According to r²SCAN, cubic intermetallic Y4PtGa12 (Im-3m, cubic) has a density of 7.31 g/cm³, an energy above competing phases of 0 meV/atom, a cohesive energy of 3.98 eV/atom and a states at Fermi level of 0.19 per eV per atom.
At the r²SCAN level, orthorhombic intermetallic Pd3Pt5 (Cmcm, orthorhombic) (spin-paired calculation) shows a density of 17.58 g/cm³, a cohesive energy of 5.07 eV/atom and a states at Fermi level of 1.858 per eV per atom.
At the r2SCAN+rVV10 level, rhombohedral Ge3Te2I2 (R-3m, rhombohedral) shows a density of 5.72 g/cm³, an energy above competing phases of 40 meV/atom and a cohesive energy of 3.00 eV/atom.
At the r2SCAN+rVV10 level, tetragonal intermetallic LaCuBi2 (I4/mmm, tetragonal) shows a density of 9.76 g/cm³, an energy above competing phases of 16 meV/atom, a cohesive energy of 4.01 eV/atom and a states at Fermi level of 0.27 per eV per atom.
According to r²SCAN, hexagonal TiVB (titanium vanadium boride) (P-62m, hexagonal) has a density of 5.23 g/cm³, a cohesive energy of 5.72 eV/atom and a states at Fermi level of 0.51 per eV per atom.
According to r²SCAN, Mg2Hg (Pnma) has a density of 6.60 g/cm³, an energy above competing phases of -12 meV/atom, a cohesive energy of 1.52 eV/atom and a states at Fermi level of 0.34 per eV per atom.
According to r²SCAN, cubic CeNF (F-43m, cubic) has a density of 6.77 g/cm³, an energy above competing phases of 140 meV/atom and a cohesive energy of 5.92 eV/atom.
According to optB86b-vdW, tetragonal beryllium imide (P4/nmm, tetragonal) has a density of 1.85 g/cm³ and an energy above competing phases of -3 meV/atom.
At the PBE level, Ti2FeNi (Fm-3m) shows a density of 6.58 g/cm³, an energy above competing phases of 52 meV/atom, a cohesive energy of 5.42 eV/atom and a states at Fermi level of 1.10 per eV per atom.
According to PBEsol, Nb3Re (P4/mmm) has a density of 11.60 g/cm³.
According to r²SCAN, TeO3 (R-3c) has a density of 6.32 g/cm³, an energy above competing phases of -52 meV/atom and a cohesive energy of 3.63 eV/atom. As measured, it has a density of 5.07 g/cm³.
At the r²SCAN level, cubic intermetallic Li2MgPb (Fm-3m, cubic) shows a density of 5.26 g/cm³, an energy above competing phases of 34 meV/atom, a cohesive energy of 2.23 eV/atom and a states at Fermi level of 0.22 per eV per atom.
At the r²SCAN level, half-Heusler AlLiGe shows a density of 3.33 g/cm³, an energy above competing phases of -153 meV/atom and a cohesive energy of 3.37 eV/atom.
According to r2SCAN+rVV10, Be2AlAsSe2 (Imm2) has a density of 4.05 g/cm³, an energy above competing phases of 63 meV/atom and a cohesive energy of 4.10 eV/atom.
At the r²SCAN level, BaMn2Sb2 (P-3m1) shows a density of 5.37 g/cm³, an energy above competing phases of 52 meV/atom and a cohesive energy of 3.41 eV/atom.
At the r²SCAN level, orthorhombic strontium zinc oxide (Cmcm, orthorhombic) shows a density of 4.80 g/cm³, an energy above competing phases of 173 meV/atom and a cohesive energy of 4.39 eV/atom.
According to r²SCAN, La2NiPt (Amm2) has a density of 9.13 g/cm³, an energy above competing phases of 8 meV/atom, a cohesive energy of 5.31 eV/atom and a states at Fermi level of 0.76 per eV per atom.
At the r2SCAN+rVV10 level, orthorhombic intermetallic Li2Hg3PbBi4 (Pmmm, orthorhombic) shows a density of 10.50 g/cm³, an energy above competing phases of 37 meV/atom, a cohesive energy of 2.01 eV/atom and a states at Fermi level of 0.37 per eV per atom.
According to r2SCAN+rVV10, tetragonal intermetallic RbCdIn6 (P4/mmm, tetragonal) has a density of 6.32 g/cm³, an energy above competing phases of 2 meV/atom, a cohesive energy of 2.41 eV/atom and a states at Fermi level of 0.27 per eV per atom.
According to vdW-DF-cx, paralaurionite (lead hydroxychloride) has a density of 6.24 g/cm³ and an energy above competing phases of -20 meV/atom. In experiments on it, the density is 6.15 g/cm³ (paralaurionite, single crystal).
According to r²SCAN, tetragonal intermetallic SrHg2Al2 (I4/mmm, tetragonal) has a density of 7.71 g/cm³, an energy above competing phases of -4 meV/atom, a cohesive energy of 2.34 eV/atom and a states at Fermi level of 0.34 per eV per atom.
According to optB86b-vdW, Sb2Te3 (C2/m) has a density of 6.34 g/cm³ and an energy above competing phases of 12 meV/atom. Experimentally, Sb2Te3 (trigonal, R-3m) has a density of 6.47 g/cm³.
According to r2SCAN+rVV10, rhombohedral Bi2CsClF6 (R-3m, rhombohedral) has a density of 5.92 g/cm³ and a cohesive energy of 3.77 eV/atom.
At the r²SCAN level, cubic intermetallic LiAu3 (Pm-3m, cubic) shows a density of 15.23 g/cm³, an energy above competing phases of -24 meV/atom, a cohesive energy of 3.30 eV/atom and a states at Fermi level of 0.28 per eV per atom.
According to r2SCAN+U, Li3UO4 (C2/m) has a density of 6.06 g/cm³ and an energy above competing phases of 57 meV/atom.
At the r²SCAN level, tetragonal KNb3O7 (potassium niobium oxide) (I-4m2, tetragonal) shows a density of 5.28 g/cm³, an energy above competing phases of 48 meV/atom, a cohesive energy of 6.38 eV/atom and a states at Fermi level of 0.15 per eV per atom.
At the r2SCAN+rVV10 level, rhombohedral AgSb6PTe2 (R-3m, rhombohedral) shows a density of 6.92 g/cm³, an energy above competing phases of 98 meV/atom, a cohesive energy of 2.78 eV/atom and a states at Fermi level of 0.37 per eV per atom.
According to r²SCAN, PdAsS (Pmn21) has a density of 6.40 g/cm³, an energy above competing phases of 26 meV/atom, a cohesive energy of 3.69 eV/atom and a states at Fermi level of 0.55 per eV per atom.
At the HSE06 level, cubic AgZnP (silver zinc phosphide) (F-43m, cubic) shows a density of 6.31 g/cm³ and an energy above competing phases of 168 meV/atom.
At the r2SCAN+rVV10 level, GeO2 (R3) shows a density of 3.44 g/cm³, an energy above competing phases of 173 meV/atom and a cohesive energy of 4.98 eV/atom. In experiments on GeO2 (phase not stated), the density is 4.28 g/cm³. In experiments on GeO2 (rutile, P42/mnm), the cohesive energy is 340.9 kcal/mol, or 4.928 eV per atom.
At the r²SCAN level, BaSrBe2Si2 (P-6m2) shows a density of 3.62 g/cm³, a cohesive energy of 3.73 eV/atom and a states at Fermi level of 0.316 per eV per atom.
At the r²SCAN level, orthorhombic CsHoCdTe3 (cesium holmium cadmium telluride) (Cmcm, orthorhombic) shows a density of 5.77 g/cm³ and an energy above competing phases of -16 meV/atom. In the lab, CsHoCdTe3 (Cmcm) shows a density of 5.977 g/cm³ (orthorhombic, calculated from X-ray cell).